r2SCAN ΔSCF gives an added O atom (bonded to 6 Ti at 2.12 to 2.25 Å; 1.1 Å into the electrode from the electrode's outer plane that the polarization points towards) at O on N's site (1.1 Å into the electrode from the electrode's outer plane that the polarization points towards) in a stack of orthorhombic Hf0.5Zr0.5O2 between TiN(111) electrodes with 5.6 more O per nm² (remark: atoms' shifts narrowly missed their lab check; one small model of the interface; the oxide has a head-to-head domain wall; the shift's zero is unsure by a few tenths of an eV; includes this model's interface dipole) a core-level O 1s binding-energy shift (relative to the mean line 3 to 5.5 Å from the metal in the orthorhombic Hf0.5Zr0.5O2 without the defect) of 0.25 eV. r2SCAN ΔSCF gives an O atom (neighbours Zn at 1.99 Å (which has 4 O), Zn at 2.04 Å (5 O), Zn at 2.05 Å (5 O), In at 2.14 Å (5 O); 3.56 Å from the defect) at an O vacancy (charge 0; the missing O was bonded to 2 In and 2 Zn; nearest metals In at 1.7 Å, Zn at 2.3 Å, In at 2.5 Å, Zn at 2.6 Å and Zn at 3.1 Å) in a-InZnO (In:Zn = 1:3) (remark: not checked against measurements; a learned potential made the glass; it may ionize in a larger cell; includes a lasting rearrangement of the glass) a core-level O 1s binding-energy shift (relative to its element's mean in the defect-free film) of -0.18 eV. r2SCAN ΔSCF gives an O atom (neighbours In at 2.10 Å (which has 5 O), In at 2.11 Å (5 O), In at 2.14 Å (4 O); 2.19 Å from the defect) at an O vacancy holding one H (charge -1; as H on metal; the missing O was bonded to 3 In; nearest metals In at 2.0 Å, In at 2.2 Å, In at 2.3 Å, Ga at 3.2 Å and Zn at 3.6 Å) in amorphous InGaZnO4 of low density (4.75 g/cm³) (remark: not checked against measurements; a learned potential made the glass; it may ionize in a larger cell; metals trap two of the electrons, and in HSE06 such forms are almost never as stable as charge +1; without the cell's charged background, about 0.2 eV higher per unit of positive charge) a core-level O 1s binding-energy shift (relative to its element's mean in the defect-free film) of -1.27 eV. r2SCAN ΔSCF gives an O atom (neighbours In at 2.08 Å (which has 4 O), In at 2.20 Å (5 O), In at 2.22 Å (5 O), In at 2.23 Å (5 O); 2.3 Å from the defect) at an O vacancy (charge 0; the missing O was bonded to 3 In; nearest metals In at 1.7 Å, In at 1.9 Å, In at 2.3 Å, In at 3.1 Å and Ga at 3.3 Å) in a-InGaZnO (In:Ga:Zn = 2:1:1) (remark: not checked against measurements; a learned potential made the glass) a core-level O 1s binding-energy shift (relative to its element's mean in the defect-free film) of -0.10 eV. PBEsol ΔSCF on r2SCAN+rVV10 geometries gives an O atom (in C7H9O2Si; bonded to H and Si; accepting an H bond from O, donating an H bond to O) of the adsorbed product of the step O-SiPh(OMe)2* + H2O → O-SiPh(OH)(OMe)* + MeOH (earlier: SiPh(OMe)3 binds at O-H and loses OMe as MeOH) on α-cristobalite SiO2(101) slab with single (Q3) silanols at a coverage of 4.9 nm⁻² (surface coverage 0.61 nm⁻²) (remark: not checked against measurements; the product may have lower forms) a core-level O 1s binding-energy shift (relative to O bonded to 2 H in gaseous H2O) of -1.55 eV. LAK ΔSCF on r2SCAN geometries predicts that an O atom (neighbours Zn at 2.09 Å (which has 4 O), In at 2.10 Å (5 O), In at 2.12 Å (6 O), Zn at 2.16 Å (4 O); 2.45 Å from the defect) at an O vacancy holding one H (charge -1; as H on metal; the missing O was bonded to 1 In and 2 Zn; nearest metals Zn at 1.8 Å, Zn at 2.0 Å, In at 2.2 Å, In at 3.2 Å and Zn at 3.3 Å) in a-InZnO (In:Zn = 1:2) (remark: not checked against measurements; a learned potential made the glass; it may ionize in a larger cell; metals trap two of the electrons, and in HSE06 such forms are almost never as stable as charge +1; without the cell's charged background, about 0.2 eV higher per unit of positive charge) has a core-level O 1s binding-energy shift (relative to its element's mean in the defect-free film) of 0.30 eV. HSE06 ΔSCF gives an O atom (bonded to 2 Si at 1.63 to 1.66 Å with an angle of 145°; 2.5 Å from the defect's centre; 0.1 Å into the Si from the interface) at a regular Si-Si bond with added S (charge 0; 1.5 Å into the Si from the interface) in a stack of SiO2 on (001) silicon (model 3) (remark: atoms' shifts narrowly missed their lab check; one small model of the interface; includes this model's interface dipole) a core-level O 1s binding-energy shift (relative to the mean line inside the amorphous SiO2 without the defect) of -0.87 eV. r2SCAN ΔSCF on HSE06 geometries predicts that an O atom (bonded to 2 Si at 1.68 to 1.69 Å and 1 Hf at 2.81 Å; 0.3 Å into the amorphous HfO2 from the interface) in a stack of HfO2/Si(001) (remark: atoms' shifts narrowly missed their lab check; one small model of the interface) has a core-level O 1s binding-energy shift (relative to the mean line inside the amorphous HfO2) of 1.36 eV. r2SCAN ΔSCF predicts that an O atom (neighbours Zn at 1.88 Å (which has 4 O), Zn at 1.93 Å (4 O), In at 2.07 Å (5 O); 3.32 Å from the defect) at an O vacancy (charge 0; the missing O was bonded to 3 In; nearest metals In at 1.8 Å, In at 1.9 Å, In at 2.3 Å, Zn at 3.1 Å and Zn at 3.2 Å) in a-InZnO (In:Zn = 1:5) (remark: not checked against measurements; a learned potential made the glass) has a core-level O 1s binding-energy shift (relative to its element's mean in the defect-free film) of -0.56 eV. LAK ΔSCF on r2SCAN geometries predicts that an O atom (neighbours Ga at 1.87 Å (which has 4 O), Zn at 1.98 Å (4 O), Zn at 1.99 Å (4 O), In at 2.54 Å (4 O); 3.35 Å from the defect) at an O vacancy (charge 0; the missing O was bonded to 2 In and 1 Ga; nearest metals Ga at 1.5 Å, In at 1.8 Å, In at 2.5 Å, Ga at 3.4 Å and Zn at 3.5 Å) in a-InGaZnO (In:Ga:Zn = 3:1:2) (remark: not checked against measurements; a learned potential made the glass) has a core-level O 1s binding-energy shift (relative to its element's mean in the defect-free film) of 0.41 eV. r2SCAN ΔSCF on HSE06 geometries predicts that an O atom (bonded to 1 H at 0.98 Å, 1 Al at 1.92 Å and 1 Zn at 2.07 Å; bonded to the added H; 0.1 Å into the amorphous InGaZn4O7 from the interface) at C on O's site with added H (charge +4; spin moment 1 μB; 1.6 Å into the amorphous InGaZn4O7 from the interface) in a stack of amorphous Al2O3 on amorphous InGaZn4O7 (remark: atoms' shifts narrowly missed their lab check; one small model of the interface; the mean of any spin-split line; includes a wider rearrangement of the stack; a lower structure may be missing) has a core-level O 1s binding-energy shift (relative to the mean line inside the amorphous InGaZn4O7 without the defect) of 2.48 eV. PBEsol ΔSCF on r2SCAN geometries predicts that Sn on Zr's site in monoclinic ZrO2 (space group P21/c) (charge -2, atom: O with 2 Zr at 1.99 to 2.10 Å and 1 Sn at 2.17 Å, 2.2 Å from the defect) (remark: such values missed their lab check) has a core-level O 1s binding-energy shift (relative to the same site in the perfect crystal) of -0.67 eV and a core-level O 1s binding-energy shift (relative to the mean over O's sites in the perfect crystal) of -0.89 eV.